## a-InGaZnO4, H atom (neighbours Zn at 1.68 Å (which has 3 O), In at 1.98 Å (6 O); nearest O at 2.41 and 2.74 Å) at an O vacancy holding one H (charge 0; as H on metal; the missing O was bonded to 2 In, 1 Ga and 1 Zn; nearest metals In at 1.9 Å, In at 2.1 Å, Zn at 2.2 Å, Ga at 3.3 Å and Ga at 3.4 Å)
HSE06 on r2SCAN geometries results
remark: not checked against measurements; a learned potential made the glass; it may ionize in a larger cell; this form is never the stable one in HSE06
Fermi contact term of the ¹H hyperfine interaction: 10.7 MHz
smallest-magnitude principal value of the ¹H hyperfine tensor: 10.1 MHz
¹H HFCC (intermediate-magnitude principal component): 10.2 MHz
A_max(¹H) (hyperfine principal value of largest magnitude): 11.9 MHz